Simulation summary

| Compound | Case | Method | Remark | Infrared intensity per cell of a single line as high as the gain peak [km/mol] |
|---|---|---|---|---|
| alpha-cristobalite SiO₂ (101) surface carrying 4.9 × 10¹⁴ single silanols/cm² | gain peak (mostly the B-O stretch of O bonded to B and Hf) in the infrared difference spectrum (after less before, reacting groups only, field normal to the surface, 20 cm-1 line width) of the step B-O-H* + HfCl4 → B-O-HfCl3* + HCl (earlier: BCl3 binds at O-H and loses Cl as HCl, then H2O replaces the grafted group's Cl with OH, releasing HCl (twice)), supercell cross-section 1.6 nm² | r2SCAN+rVV10 | not checked against measurements; the product may have lower forms | 63 |